MgHgSeS (R3m)
functional: the study of doping limits (r2SCAN+rVV10, against HSE06's band edges)
n-type doping limit below the conduction band minimum: -0.19 eV
p-type Fermi level limit above Ev: -0.37 eV
lower of the two doping limits, each measured into the gap from its band edge: -0.37 eV

tetragonal Ga2TeS2 (I4_1md)
functional: the study of doping limits (r2SCAN+rVV10, against HSE06's band edges)
n-type doping limit below the conduction band minimum: 0.41 eV
p-type Fermi level limit above Ev: 0.09 eV
lower of the two doping limits, each measured into the gap from its band edge: 0.09 eV

orthorhombic BiInTe (Pnma)
functional: the study of doping limits (r2SCAN+rVV10, against HSE06's band edges)
n-type doping limit below the conduction band minimum: -0.20 eV
p-type Fermi level limit above Ev: -0.16 eV

tetragonal CuGaSe2 (P-4m2)
functional: the study of doping limits (r2SCAN, against HSE06's band edges)
n-type doping limit below the conduction band minimum: 0.11 eV
p-type Fermi level limit above Ev: -0.29 eV

monoclinic HfO2
functional: the study of doping limits (r2SCAN, against HSE06's band edges)
n-type doping limit below the conduction band minimum: -0.11 eV
p-type Fermi level limit above Ev: 0.92 eV

CuHg2InSe4 (Cm)
functional: the study of doping limits (r2SCAN, against HSE06's band edges)
n-type doping limit below the conduction band minimum: -0.421 eV
p-type Fermi level limit above Ev: 0.33 eV

rhombohedral Y2CS (R-3m)
functional: the study of doping limits (r2SCAN, against HSE06's band edges)
n-type doping limit below the conduction band minimum: -1.40 eV

tetragonal Mg14CdZnO16 (P4/mmm)
functional: the study of doping limits (r2SCAN, against HSE06's band edges)
n-type doping limit below the conduction band minimum: 1.88 eV
p-type Fermi level limit above Ev: -0.19 eV

monoclinic Ba2SiSe4 (P2_1/m)
functional: the study of doping limits (r2SCAN+rVV10, against HSE06's band edges)
n-type doping limit below the conduction band minimum: 0.88 eV

tetragonal MgGa2Te4 (I-4)
functional: the study of doping limits (r2SCAN, against HSE06's band edges)
n-type doping limit below the conduction band minimum: 0.68 eV
p-type Fermi level limit above Ev: 0.67 eV

tetragonal Cu2InGaS4 (I-42m)
functional: the study of doping limits (r2SCAN+rVV10, against HSE06's band edges)
n-type doping limit below the conduction band minimum: 0.08 eV
p-type Fermi level limit above Ev: -0.27 eV

cubic In8SbP7 (F-43m)
functional: the study of doping limits (r2SCAN, against HSE06's band edges)
n-type doping limit below the conduction band minimum: -0.99 eV
p-type Fermi level limit above Ev: -0.41 eV
lower of the two doping limits, each measured into the gap from its band edge: -0.99 eV

monoclinic Cd5ZnO6 (C2/m)
functional: the study of doping limits (r2SCAN, against HSE06's band edges)
n-type doping limit below the conduction band minimum: -1.78 eV
p-type Fermi level limit above Ev: 0.67 eV
lower of the two doping limits, each measured into the gap from its band edge: -1.78 eV

SrCaGe (Pnma)
functional: the study of doping limits (r2SCAN+rVV10, against HSE06's band edges)
n-type doping limit below the conduction band minimum: -0.66 eV
p-type Fermi level limit above Ev: -0.56 eV

orthorhombic SrZnSnSe4 (Ama2)
functional: the study of doping limits (r2SCAN+rVV10, against HSE06's band edges)
n-type doping limit below the conduction band minimum: 0.70 eV
p-type Fermi level limit above Ev: 0.70 eV

cubic Li2MgSi (P-43m)
functional: the study of doping limits (r2SCAN, against HSE06's band edges)
n-type doping limit below the conduction band minimum: 0.54 eV
p-type Fermi level limit above Ev: -0.20 eV